Calculated properties

2H-MoSe2 (P63/mmc) doped on the Se site to Te/(Te + Se) = 6.25% (2.0×10²¹ cm⁻³), bulk layered crystal, periodic array of neutral dopants, at the undoped r2SCAN+rVV10 lattice, no spin-orbit coupling by LAK on r2SCAN+rVV10 geometries (remark: not checked against measurements) -> energy of the conduction-band valley at fractional position 0.25 along the K→H line relative to the conduction-band minimum, undoped host 0.172 eV, change on doping in the energy of the conduction valley at 0.25 of the way from K to H relative to the band edge 0.075 eV, valence-band maximum minus the K valence-valley energy, undoped host 0.315 eV, change on doping in the depth of the valence valley at K below the valence band edge -0.021 eV
α-Al2O3 [R-3c], zirconium incorporated on the aluminum sublattice (Zr_Al), neutral, 1 unpaired electron, 1e20 defects/cm³ by HSE06 (partly with r2SCAN force constants) + T-matrix and Boltzmann transport (remark: the same calculation in r2SCAN missed its lab check; leaves out scattering by the defect's spin or reorientation) -> mean phonon-defect scattering rate at 2 THz (mass perturbation only) 0.52 ns⁻¹, mean phonon-defect scattering rate at 3 THz (mass perturbation only) 3.9 ns⁻¹, mean phonon-defect scattering rate at 4 THz (mass perturbation only) 25 ns⁻¹, mean phonon-defect scattering rate at 6 THz (mass perturbation only) 200 ns⁻¹, mean phonon-defect scattering rate at 8 THz (mass perturbation only) 81 ns⁻¹, mean phonon-defect scattering rate at 12 THz (mass perturbation only) 40 ns⁻¹
reaction TaH3Cp2(g) + 6 SiH2I2(g) → TaSi2(s) + cyclo[CH(SiH3)CHCHCHCH](g) + 3 SiI4(g) + 5/3 CH3CCH(g) + 31/6 H2(g) by optB88-vdW//rev-vdW-DF2 (remark: this method missed its lab check, putting depositions too far uphill) -> E_elec(products) − E_elec(reactants) 1.68 eV, Gibbs reaction energy at 200 °C, all gases at 1 bar each -0.50 eV, Gibbs reaction energy at 300 °C, all gases at 1 bar each -0.92 eV, Gibbs reaction energy at 400 °C, all gases at 1 bar each -1.35 eV
hydroxylated (0001) surface of α-quartz SiO2 (geminal silanols, 9.7 OH/nm²), ordered monolayer of the silanetriol C7H10O3Si (O-H* + R-Si(OH)3 → O-Si(OH)2R* + H2O, R = benzyl), 3.25 molecules per nm², 2 per cell by rev-vdW-DF2 (remark: the silanes aren't cross-linked) -> number of adsorbate–surface bonds averaged over the molecules 1 per molecule, mean d(Si_mol–O_surf) 1.66 Å
2H-WSe2, rhenium incorporated on the tungsten sublattice (Re_W), net spin 1 μB at charge 0 and 0 μB at charge -1 by r²SCAN (remark: one charge would lose its carrier to a band; probably too deep; this method missed its lab check) -> (0/-) thermodynamic transition level above the valence band edge 1.17 eV, (0/-) thermodynamic transition level below the conduction band edge -0.09 eV
reduced-density amorphous InGaZnO4 (ρ = 5.24 g cm⁻³), O atom (neighbours Ga at 1.83 Å (which has 3 O), Ga at 1.84 Å (4 O), Zn at 2.03 Å (4 O); 3.08 Å from the defect) at an O vacancy holding one H (charge 0; as H on metal; the missing O was bonded to 1 In, 1 Ga and 1 Zn; nearest metals In at 1.5 Å, Ga at 1.8 Å, Zn at 2.2 Å, Zn at 3.4 Å and Zn at 3.5 Å) by r²SCAN (remark: a learned potential made the glass; this form is never the stable one in HSE06) -> atomic s spin population ρs in the PAW sphere 0.009 electrons, np↑ − np↓ within the atomic PAW sphere 0.052 electrons
gaseous Ta(NtBu)Cl, name: (tert-butylimido)chlorotantalum by binary-encounter-Bethe (BEB) theory on G0W0 levels//ωB97X-D3(BJ) (remark: not checked against measurements; spin-contaminated) -> electron-impact total ionization cross section (TICS) at 8 eV 0.223 Å², electron-impact total ionization cross section (TICS) at 10 eV 0.931 Å², electron-impact total ionization cross section (TICS) at 12 eV 1.99 Å², electron-impact total ionization cross section (TICS) at 15 eV 4.84 Å², electron-impact total ionization cross section (TICS) at 20 eV 10.2 Å², electron-impact total ionization cross section (TICS) at 30 eV 17.2 Å²
an extra N atom in amorphous W4N, in one cell, at the highest saddle of the easiest endless path, with nearby atoms W 1.97, W 1.98, W 2.11, W 2.12 Å away by r²SCAN (remark: a learned potential made the glass) -> Bader effective charge of N -1.44 e, approximate partial volume of N 8.1 Å3, maximum host-atom displacement (W atom) 0.52 Å
amorphous In-Ga-Zn oxide (In:Ga:Zn = 1:3:2), O atom (bonded to 2 Ga and 1 Zn; 3.81 Å from the defect) (the higher in coupling of 2 such) at an O vacancy with one H 3.8 Å away (charge -1; as H on metal; the missing O was bonded to 3 Ga; the metals nearest to the vacant site are Ga at 1.4 Å, In at 2.1 Å, Zn at 2.4 Å, Ga at 3.3 Å and Ga at 3.4 Å) by r²SCAN (remark: such values missed their lab check; a learned potential made the glass; metals trap two of the electrons, and in HSE06 such forms are almost never as stable as charge +1) -> ¹⁷O QCC (C_Q) 5.50 MHz, EFG tensor asymmetry 0.04
baddeleyite-type HfO2, complex of lanthanum incorporated on the hafnium sublattice and carbon incorporated on the oxygen sublattice (La_Hf–C_O), on the O site with 4 Hf neighbours at a mean 2.20 Å, net spin 1 μB at charge -2 and 0 μB at charge -3, in a metastable form at charge -3 by r²SCAN (remark: the pair isn't bound at some charges; such barriers missed their lab check, and real ones can be far lower) -> electron capture barrier Eb (classical, CCD, initial charge state q = -2) 0.08 eV, Marcus barrier for electron capture in charge state -2 0.07 eV
reaction H2O* → OH* + H* on Si-terminated IrSi(011) (axes b < a < c) precovered with 5.1 OH per nm², 1.57 nm² cell by optB88-vdW//rev-vdW-DF2 (remark: the same calculation in rev-vdW-DF2 missed its lab check on clean surfaces' barriers) -> forward activation barrier from the adsorbed reactant 1.07 eV, apparent activation barrier, referenced to the gas-phase reactant 0.34 eV
bare Mo(110), C atom (bonded to 2 H, N and C; one of 6 alike) of intact adsorbed Ta(NtBu)(NEt2)3, coverage 0.65 per nm² by PBEsol ΔSCF on r2SCAN+rVV10 geometries (remark: its lab check passed, but had no case like this) -> C 1s core-level binding energy relative to EF (calibrated against one experimental peak) 285.43 eV
a-In-Zn-O (cation ratio In:Zn = 1:2), O atom (bonded to 2 In and 2 Zn; 2.93 Å from the defect) at an O vacancy (charge +2; the missing O was bonded to 1 In and 3 Zn; nearest metals Zn at 2.1 Å, Zn at 2.3 Å, In at 2.6 Å, Zn at 2.9 Å and Zn at 2.9 Å) by r²SCAN (remark: such values missed their lab check; a learned potential made the glass) -> ¹⁷O QCC (C_Q) -3.13 MHz, EFG tensor asymmetry 0.31
ordered Hf0.5Zr0.5O2 [Pc], complex of titanium incorporated on the hafnium sublattice and gallium incorporated on the hafnium sublattice (Ti_Hf–Ga_Hf), polar orthorhombic phase, Hf and Zr in alternate (001) planes, charge 0, spin 1/2, about C1 symmetry, nucleus: Zr with 7 O at 2.03 to 2.29 Å, 3.53 Å from the atom with the most spin by HSE (remark: hardly checked against measurements for such a metal; a lower, rearranged state exists; the isotropic part is numerically unsure by about 3 MHz; the isotropic part lacks core polarization) -> ⁹¹Zr isotropic hyperfine coupling constant 5.04 MHz
Ba- and W-codoped o-HfO2 (Pca2₁), Ba at 6.25% and W at 6.25% of the cation sublattice, stress-free, one quasi-random Hf28Ba2W2O64 cell, single domain, axis 1 the long one and 3 along the polarization as counted from fluorite by HSE (remark: not checked against measurements) -> d33,f (clamped film, along c) -7.29 pm/V
β-Ga2O3 [C2/m], complex of zirconium incorporated on the gallium sublattice and zinc incorporated on the gallium sublattice (Zr_Ga–Zn_Ga), charge +1, spin 1/2, on the Ga site with 4 O at a mean 1.84 Å and the Ga site with 6 O at a mean 2.00 Å, about C1 symmetry, nucleus: Ga with 4 O at 1.83 to 1.88 Å, 3.25 Å from the atom with the most spin by PBEsol on HSE06 geometries (remark: the isotropic part lacks core polarization) -> gallium-69 contact hyperfine constant -29.5 MHz, axial hyperfine coupling constant b of ⁶⁹Ga (with A∥ = a + 2b) 0.80 MHz